Calculated properties

r2SCAN+rVV10 gives Ag2CdGeTe4 [I-4] a net magnetic moment μ of 0.00 μB per atom.